DFT results

Compound	Space group	Case	Theory	Surface formation energy [J m⁻²]
ZnSrOSe	P6₃mc	(112̄0) slab	r2SCAN+rVV10	0.8